Computed values

| Crystal | Symmetry | Case | Functional | Remark | Result |
|---|---|---|---|---|---|
| GeSi11 | Fmm2 | neutral Si vacancy (site 5 of 8), 36-atom cell, Ge-rich | MACE-MPA-0 (machine-learned potential) | - | ΔE$_{f}$ 2.48 eV |
| SrMgAgAl$_{2}$ | Imm2 | - | BEEF-vdW | - | DOS within ~0.2 eV of E$_{F}$ 0.503 states/eV per atom |
| K2SeSO8 | P1 | - | vdW-DF-cx | - | enthalpy of formation -1.30 eV atom⁻¹ |
| Ta$_{4}$CuGa | P4/mcc | substitutional W impurity at the Ta site (W$_{\mathrm{Ta}}$), 1 in 16 | optB86b-vdW | doubtful: it includes the strain energy of another functional's geometry | substitutional energy 0.52 eV |
| MgPt$_{5}$Ag$_{2}$ | I4/mmm | - | PBEsol | - | mean atomic volume 15.3 Å³/atom |
| Ag$_{3}$Au$_{2}$In | P1 | - | SevenNet-l3i5 (machine-learned potential) | - | mean atomic volume 18.7 Å³/atom |
| L12 NbRu$_{3}$ | - | - | SG4 | - | DOS within ~0.4 eV of E$_{F}$ 1.117 states/eV per atom |
| Y$_{2}$CuGe$_{6}$(010) surface | Amm2 | 6.0 Å film | PBEsol | - | mean NN distance 2.549 angstrom; slab thickness between the outermost nuclei 4.377 angstrom; shortest nearest-neighbor distance 2.327 angstrom |
| RhCu$_{4}$Al$_{5}$(110) surface | P4/m | 9.3 Å film | PET-MAD-S 1.6 (machine-learned potential) | - | specific surface energy 1.58 J m⁻² |
| BaSiTe3 | P-1 | - | LDA | doubtful: it includes the strain energy of another functional's geometry | enthalpy of formation -0.70 eV atom⁻¹ |
| Hf4Zr3CN6 | Cm | - | r²SCAN | - | DOS within ~0.4 eV of E$_{F}$ 0.294 states/eV per atom |
| VOF(100) surface | Pnma | 10.5 Å film | r²SCAN | - | conduction band minimum below the vacuum level 3.99 eV |
| AuCr$_{4}$GaS$_{8}$ | F-43m | - | r²SCAN | not the ground state | DOS within ~0.4 eV of E$_{F}$ 0.188 states/eV per atom; spin polarisation of the electronic states near the Fermi level 59.76 %; maximum site-projected spin moment 2.892 μ_B |
| Hf$_{2}$SnSe$_{6}$ | C2/m | nanosheet, 1 layer | HSE06+D3 | - | E$_{vac}$ − E$_{VBM}$ 6.36 eV |
| Zr2Ni2Sn | P42/mnm | (100) surface, 10.5 Å film | HSE06 | doubtful: it includes the strain energy of another functional's geometry | specific surface energy 2.02 J m⁻² |
| InBP$_{2}$ | R3m | - | PBEsol | - | bulk elastic modulus 85 GPa |